Formula & Functional & Valence offset (film less substrate) [eV] & Conduction offset (film less substrate) [eV] \\
\hline
GaP (110) with a ZnSe (110) overlayer & r2SCAN+rVV10 with HSE06 band edges & -0.480 & -0.351 \\